Calculated properties

At the r2SCAN level, an O atom (bonded to 3 In; 3.76 Å from the defect) at an O vacancy holding one H (charge -1; as H on metal; the missing O was bonded to 1 In and 3 Ga; nearest metals Ga at 1.7 Å, Ga at 1.9 Å, Ga at 2.2 Å, In at 2.5 Å and Ga at 3.4 Å) in amorphous indium-gallium oxide (1:2 In:Ga) (remark: such values missed their lab check; a learned potential made the glass; it may ionize in a larger cell; metals trap two of the electrons, and in HSE06 such forms are almost never as stable as charge +1) shows a ¹⁷O quadrupole coupling constant (C_Q) of 4.51 MHz and an electric field gradient asymmetry parameter of 0.78.
At the r2SCAN+rVV10//rev-vdW-DF2 level, the reaction Al(N(CH3)2)3* → Al(N(CH3)2)2* + N(CH3)2* on Al/Ni-terminated NiAl(110) precovered with 8.5 CO per nm² (1.64 nm² cell) (remark: the same calculation in rev-vdW-DF2 missed its lab check on clean surfaces' barriers; the surface itself rearranges; any barrier to entering the layer is left out) shows a transition-state energy relative to the gas-phase reactant of 0.35 eV.
At the HSE06 level, Os at the Si position in 4H-silicon carbide (4H polytype, charge +1, spin 1/2, on the quasi-cubic site of Si, about Cs symmetry, nucleus: Si with 4 C at 1.87 to 1.91 Å, 3.11 Å from the atom with the most spin, mean of 4 alike) (remark: the isotropic part lacks core polarization) shows an isotropic part of the ²⁹Si hyperfine tensor of -28.4 MHz and an anisotropic part b of the silicon-29 hyperfine interaction (where A∥ = a + 2b) of -3.89 MHz.
According to rev-vdW-DF2//r2SCAN+rVV10, the reaction O-AlMe2* + AcOH → O-AlMe(OAc)* + CH4 (co-reactant's ligand exchange; following O-H* + AlMe3 → O-AlMe2* + CH4; the grafted Al is bonded to one O and one OH of the surface) on α-cristobalite SiO2(101) with 4.9 single silanols per nm² (1.63 nm² cell) (remark: r2SCAN+rVV10 missed its lab check on barriers) has an intrinsic activation energy (adsorbed state to transition state) of 0.33 eV, a transition state energy E_TS referenced to the non-interacting reactants of -0.59 eV and a reverse barrier from the adsorbed products of 1.51 eV.
At the rev-vdW-DF2 level, an ordered monolayer of the phosphonic acid C10H6F17O3P (R-PO(OH)2 → RPO3H* + ½ H2, R = 1H,1H,2H,2H-perfluorodecyl) on clean Pd(111) (3.81 molecules/nm², 1 per cell) (remark: r2SCAN+rVV10's magnetism here may be an artefact) shows a count of tail torsion angles in the gauche state of 0 per cell, an average number of bonds anchoring the adsorbate to the surface of 2 per molecule and a mean molecule–substrate oxygen–palladium bond distance of 2.13 Å.
At the DD-PBE0 on HSE06 geometries level, Cr at the Zn position in wurtzite zinc(II) oxide (charge +1, spin 3/2, about Cs symmetry, nucleus: Zn with 4 O at 1.95 to 2.03 Å, 3.29 Å from the atom with the most spin, mean of 2 alike) (remark: the isotropic part lacks core polarization) shows an isotropic hyperfine coupling constant of ⁶⁷Zn of 2.59 MHz and a ⁶⁷Zn anisotropic hyperfine constant b (A∥ = a + 2b) of 0.20 MHz.
According to r2SCAN, Pca2₁ HfO₂ with 12.5% Ce on the cation sites (film orientation (001), 0% biaxial strain, single quasi-random Hf₂₈Ce₄O₆₄ supercell, lowest unconstrained path located for switching 32 formula units) (remark: not checked against measurements) has a barrier height for polarization switching of 43.4 meV per formula unit.
According to ωB97M-V/C-PCM//B3LYP-D4, the aqueous cleavage of the Si-O bond of Si(OH)3-OB(OH)3⁻ (a cluster model of borosilicate glass) by H3PO4 with H3O⁺ (associative route in 1 M pre-associated etchant with 3 extra explicit solvent waters, an alternative to the lowest-lying route located) (remark: this method missed its lab check) has a maximum Gibbs energy rise from the reactants or any minimum to a later transition state at 25 °C of 66.2 kJ mol⁻¹.
At the rev-vdW-DF2 on r2SCAN+rVV10 geometries level, the reaction Zn-O + HCl → Zn-Cl + H-O of one molecule with one Zn-O bond in a-ZnSnO₃ (at one 2 Å bond picked for a low transition state and for a low product, with the attacked Zn bonded to 4 O, and the leaving O to 1 Zn and 2 Sn at angles of 102° and 117° to the bond) (remark: the same calculation in r2SCAN+rVV10 missed its lab check on reaction energies; a learned potential made the glass; other bonds change too; the search is unsure in glasses with a metal; the molecule falls apart with no barrier; includes a lasting rearrangement of the glass) shows a reaction energy relative to the gas-phase molecule and the pristine glass (negative = exothermic) of -0.16 eV.
According to rev-vdW-DF2//r2SCAN+rVV10, the reaction O-AlCl2* + H2O → O-AlCl(OH)* + HCl (co-reactant's ligand exchange; following O-H* + AlCl3 → O-AlCl2* + HCl; the grafted Al is bonded to one O and one OH of the surface) on amorphous HfO₂ with a surface OH density of 6.7 nm⁻² (cell area 1.19 nm²) (remark: not checked against measurements; one patch of a glass that a learned potential made) has a reactant E_ad (negative for exothermic adsorption) of -0.86 eV, a reaction energy with reactants and products at infinite separation of 0.38 eV, a reaction energy ΔE at the best site sampled, with reactants and products at infinite separation of 0.29 eV, an energy of reaction with all products still adsorbed, relative to the isolated reactants of -0.02 eV and a desorption energy of the gaseous byproduct of 0.40 eV.
According to r2SCAN with semicore states, an In atom (bonded to 6 O at 2.05 to 2.38 Å) in amorphous In-Ga-Zn oxide (In:Ga:Zn = 2:3:1) (defect-free, quenched sample 5) (remark: such values missed their lab check, which had only other elements; a learned potential made the glass) has a C_Q(¹¹⁵In) of 186 MHz.
According to r2SCAN, Sc on Zr's site next to Si on Zr's site in monoclinic ZrO2 in P21/c (charge -1, C1 symmetry, atom: the defect's Si, with 4 O as neighbours) has a single-atom spring constant k_max along the stiffest direction with all other atoms clamped of 41.7 eV/Å², an on-site force constant along the intermediate principal axis (all other atoms fixed) of 40.6 eV/Å² and an on-site force constant along the softest direction (all other atoms fixed) of 28.0 eV/Å².
At the RPBE on r2SCAN+rVV10 geometries level, FE PbZr₀.₅Ti₀.₅O₃ (tetragonal, P4mm, (001) orientation) between the Co-terminated faces of two CoAl(001) electrodes shorted together (16 cation planes thick, ending in (Zr,Ti)O2 below and PbO above, ordered alloy, CsCl-type CoAl strained to fit the film, abrupt single-domain model) (remark: not checked against measurements; sensitive to spin; a band edge may be pinned at the Fermi level; a band edge is near the Fermi level in r2SCAN+rVV10, so carriers may spill into the film; such voltages were far off in lab checks, mostly with the wrong sign) shows a built-in voltage V_bi (top minus bottom electron barrier, D = 0) of 0.22 V.
At the DD-PBE0 on HSE06 geometries level, a Ge–F defect pair (Ge_La–F_O) in hexagonal lanthana in No. 164 (charge -1, spin 1/2, on the O site with 4 La at a mean 2.39 Å, about C1 symmetry, nucleus: O with 1 Ge at 1.99 Å and 5 La at 2.63 to 2.96 Å, 1.99 Å from the atom with the most spin) (remark: this charge is never the stable one) shows a ¹⁷O isotropic hyperfine coupling constant of -4.08 MHz, an A_dip(¹⁷O) (A∥ = A_iso + 2A_dip) of -6.78 MHz, a quadrupolar coupling constant χ of oxygen-17 of -3.23 MHz and a Voronoi atomic spin population ρ of 0.056 electrons.
According to r2SCAN, Sc at the bcc Mo Σ13 (510)[001] symmetric tilt boundary (Mo substitutional site, 2.2 Å off the boundary plane, 1 solute/0.76 nm²) (remark: this method missed its lab check) has a dopant or impurity segregation energy, bulk Mo substitutional site as zero (negative if trapped) of -0.18 eV.
At the r2SCAN ΔSCF on r2SCAN+rVV10 geometries level, a C atom (bonded to H, 2 C and Hf, and to 3 Ta of the surface) of intact adsorbed HfCp(NMe2)3 on clean Ta(110) (coverage 0.81 × 10¹⁴ cm⁻²) (remark: its lab check passed, but had no case like this; partly dissociated, with a bond stretched by over 18%) shows a C 1s BE (vs. E_F, one-point calibration to experiment) of 285.16 eV.
At the optB88-vdW//rev-vdW-DF2 level, the reaction AlCl3* → AlCl2* + Cl* on Al-terminated θ-CuAl2(001) precovered with 2.2 acac per nm² (1.83 nm² cell, acac: acetylacetonate) (remark: the same calculation in rev-vdW-DF2 missed its lab check on clean surfaces' barriers; the saddle has no imaginary mode on a rigid slab; the surface itself rearranges; counts from the reactant's rearranged layer; the top may be too high, as its layer is in a higher form than the reactant's; the clean surface's cell may differ in width) shows a transition-state energy relative to that on the clean surface, both referenced to the gas phase of 0.11 eV.
At the HISS level, the As_Ga defect near the Al₂O₃/In₀.₅Ga₀.₅As(001) interface with cation termination (3.1 Å beneath interface 1 in In₀.₅Ga₀.₅As, upper cation-terminated (001) In₀.₅Ga₀.₅As–Al₂O₃ interface) (remark: one site in one model; the defect moves or rebonds away from this site; the same calculation in HSE06 missed its lab check) shows a +1/0 trap level above the In₀.₅Ga₀.₅As valence band edge of 0.54 eV.
According to r2SCAN+rVV10, monoclinic P21/c HfO₂ (001) sandwiched between Ta-terminated TaN(111) electrodes under short-circuit conditions (8 cation planes thick, clamped to the polar phase's lattice, twofold axis a along the polar phase's long axis, rock-salt TaN strained to fit the film, abrupt single-domain model, at the wider of its two interfaces) (remark: not checked against measurements; the film reconstructed here) has an interlayer spacing between the last cation layer of the film and the first electrode layer of 2.59 Å, a rumpling of the electrode's first atomic plane of 0.45 Å, a σ_Bader (electrode half next to the interface) of 3.81 e/nm², a mean Bader charge q_Bader of the film's outermost O of -1.33 e and a largest outward offset of the film's O from its terminal cation layer of 1.38 Å.
At the r2SCAN level, an O atom (bonded to 2 In and 1 Zn; to 2 In and 2 Zn without the defect; 3.11 Å from the defect) at an O vacancy (charge +2; the missing O was bonded to 3 In; nearest metals In at 2.3 Å, In at 2.3 Å, In at 2.4 Å, Zn at 3.1 Å and In at 3.6 Å) in amorphous indium-zinc oxide (2:1 In:Zn) (remark: such values missed their lab check; a learned potential made the glass) shows a ¹⁷O quadrupole coupling constant (C_Q) of 3.64 MHz and an electric field gradient asymmetry parameter of 0.79.
At the harmonic transition-state theory on rev-vdW-DF2 level, the dissociation of adsorbed SiHCl₃ into adsorbed SiHCl₂ and adsorbed Cl on the Si-terminated (111) surface of CoSi₂ precovered with 4.0 cyclopentadienyl (Cp) per nm² (supercell area of 1.49 nm²) (remark: this method missed its lab check on clean surfaces' barriers; the layer has a lower arrangement that the search missed; the barrier may be too low, as DFT didn't follow the whole path) shows a 200 °C forward rate constant, log10(k/s⁻¹) of -6.2, a 300 °C forward rate constant, log10(k/s⁻¹) of -2.9, a 400 °C forward rate constant, log10(k/s⁻¹) of -0.5 and a log10(s_r) at 300 °C, with s_r the reactive sticking coefficient without blocking by the layer of -15.4.
At the HSE06 level, an As–As defect pair (As_N–As_N) in alpha-gallium(III) nitride (M_tot = 1 μ_B at q = +1, M_tot = 0 μ_B at q = 0) shows a ΔQ (+1/0) of 2.83 amu^½ Å and a maximum ionic displacement between the +1 and 0 charge states of 0.16 Å.
According to PBEsol ΔSCF on r2SCAN+rVV10 geometries, a surface O atom (bonded to 2 H and Al; accepting an H bond from O, donating an H bond to S; 0.1 Å above the adsorbate-free surface's top heavy atom) beside reacted EtSH (split into C2H5S (on Al) and H (on O)) on hydroxylated α-Al2O3(1-102), with 4.1 terminal OH and 4.1 bridging OH per nm² (coverage 0.82 per nm²) (remark: its lab check passed, but had no case like this; other products may be lower) has an O 1s core ionization energy (relative to the vacuum level of the surface with no adsorbate, calibrated using one experimental peak) of 538.58 eV and a XPS chemical shift of O 1s from the substrate component of 2.71 eV.
According to HSE06 on r2SCAN geometries, a Ga atom (neighbours O at 1.82, 1.88 and 1.89 Å; H at 1.54 Å; nearest metal Ga at 2.89 Å; 1.54 Å from the defect) at interstitial H (charge -1; as H on metal; nearest metals Ga at 1.5 Å, Ga at 2.5 Å, Ga at 2.8 Å, Ga at 3.0 Å and Ga at 3.2 Å) in amorphous Ga₂O₃ (remark: such values missed their lab check; a learned potential made the glass; usually not the lowest form at this charge; includes a lasting rearrangement of the glass) has a ⁷¹Ga NMR quadrupolar coupling parameter C_Q of -27.3 MHz and an electric field gradient asymmetry parameter of 0.34.